Formula & Space group & System & Theory & Remark & Substitution energy [eV] \\
\hline
HfIr3 & Pm-3m & Y substituting for Hf, 1 in 8 & DFT-LDA & doubtful: it includes the strain energy of another functional's geometry & 1.72 \\